First-principles data

crystal, case, method, remark, result
surface-hydroxylated m-HfO₂(-111) (2.3 OH_t and 2.3 OH_br per nm²), "surface Hf atom (bonded to 6 O, and to C of the adsorbate; 1.6 Å below the adsorbate-free surface's top heavy atom) beside intact adsorbed AlEt3, adsorbate coverage of 0.76 per nm²", HSE06 ΔSCF on r²SCAN+rVV10 geometries, "its lab check passed, but had no case like this; a bond of the surface opens; less sure for a transition metal in a compound", core-level Hf 4f7/2 binding-energy shift (relative to the substrate's own line) 0.05 eV
α-cristobalite SiO₂ (101) with silanol number α_OH = 4.9 nm⁻² (single silanols), "Hf atom (in C6H19AlHfN3O2; bonded to O and 3 N) of the adsorbed product of the step Al-O-H* + Hf(NMe2)4 → Al-O-Hf(NMe2)3* + HNMe2 (earlier: AlMe3 monomer binds at O-H and loses Me as CH4, then H2O replaces the grafted group's Me with OH, releasing CH4 (twice)), adsorbate coverage of 0.61 per nm²", PBEsol ΔSCF on r²SCAN+rVV10 geometries, not checked against measurements; the product may have lower forms; less sure for a transition metal in a compound, core-level Hf 4f7/2 binding-energy shift (relative to Hf bonded to 4 N in gaseous Hf(NMe2)4) 0.61 eV